First-principles data

Task: estimate the GGA-PBE result for the (1 1 0) facet of tin germanide SnGe (space group F-43m) (11.0 Å thick hydrogen-passivated film).
Answer: CBM depth below vacuum 4.18 eV

Task: estimate the GGA-PBE result for a neutral vacant Nb site (4-fold site) in niobium germanide Nb5Ge3 (space group Fmmm) (32-atom cell, Nb-rich growth conditions) (remark: doubtful: it includes the strain energy of another functional's geometry).
Answer: E_f 1.20 eV

Q: What does HSE give for a neutral vacant S site in Hf3SSe5 (space group P3m1) (36-site supercell) (remark: doubtful: the moment doesn't fit the electron count, so bands are partly filled on this k-mesh)?
A: The computed energy of the lowest unoccupied state relative to the highest occupied state is 0.000 eV, the total spin magnetic moment of the cell is 1.5 μ_B and the largest local magnetic moment (spin contribution) is 0.196 μ_B.

Task: estimate the HSE result for a 2D form of AgP2BiS6.
Answer: computed largest spacing between adjacent energy levels near the Fermi level 3.062 eV and computed energy of the lowest unoccupied state relative to the highest occupied state 3.062 eV

Q: What does HSE give for a GeSi2N4(0 1 0) slab (space group P21/m) (4.4 Å thick film)?
A: The computed minimum vertical band gap is 1.833 eV.

Task: estimate the GGA-PBEsol result for Hf replacing In in zinc blende InSb (space group F-43m) (on 1 of 16 sublattice sites).
Answer: total spin magnetic moment of the cell 0.925 μ_B and largest local magnetic moment (spin contribution) 0.337 μ_B

Task: estimate the MACE-MPA-0 (machine-learned potential) result for the cadmium indium gallium selenide CdInGaSe4 (space group P222).
Answer: average volume per atom 29.1 A^3/atom

Q: What does PBE+D3(BJ) give for In2SeS (space group R3m) (remark: without LO-TO splitting)?
A: The top zone-centre optical mode is 263 cm⁻¹.

Task: estimate the revPBE result for the (1 0 0) facet of calcium palladium arsenide CaPd2As2 (space group I4/mmm) (6.5 Å thick film) (remark: doubtful).
Answer: electronic DOS in a window of about ±0.2 eV centered on the Fermi energy 0.405 states/eV per atom

Q: What does r²SCAN+SOC give for the (110) surface of HfPdBi (space group I4mm) (14.3 Å film)?
A: The electronic DOS in a window of about ±0.2 eV centered on the Fermi energy is 0.648 states/eV per atom.

Q: What does PBE+D3(BJ) give for a 2D form of cadmium chloride CdCl2 (space group R-3m) (1-layer-thick film)?
A: The CBM depth below vacuum is 4.00 eV.

Task: estimate the SevenNet-l3i5 (machine-learned potential) result for Al3GaO6 (space group R3).
Answer: average volume per atom 9.1 A^3/atom

Q: What does r²SCAN give for a CoIrGeSi(0 0 1) slab (space group P21) (4.7 Å thick film)?
A: The surface formation energy is 1.37 J m-2.

Q: What does DFT-LDA give for Zn2SnGeO6 (space group R3)?
A: The formation energy is -1.90 eV per atom.

Task: estimate the PET-OMat-S (machine-learned potential) result for the (0 1 0) facet of tantalum niobium carbide Ta3Nb2C5 (space group Immm) (4.4 Å thick film).
Answer: surface formation energy 1.41 J m-2

Task: estimate the GGA-PBEsol result for the indium gallium aluminum arsenide InGaAlAs3 (space group P3m1).
Answer: computed minimum vertical band gap 0.190 eV